DFT results

We ran r2SCAN on half-Heusler TiIrAs (for T = 600 K) and found that its phonon frequency at 50% of cumulative κ_lat (grain size 100 nm) is 88 cm⁻¹ and its phonon frequency at 90% of cumulative κ_lat (grain size 100 nm) is 152 cm⁻¹.